Computed values

r2SCAN+rVV10 run on CaHg3As6O18Br2 (P-1) finished: bulk modulus B_0 = 52 GPa
r2SCAN run on Zr2VSi (P42/n, tetragonal) finished: net magnetization = 0.00 μB per atom
PBEsol run on MnNb15O11 (P4/mmm) finished: E_form = -1.66 eV atom⁻¹
r2SCAN run on CaNb2S6 (P1, triclinic) finished: mean atomic volume = 21.9 Å^3/atom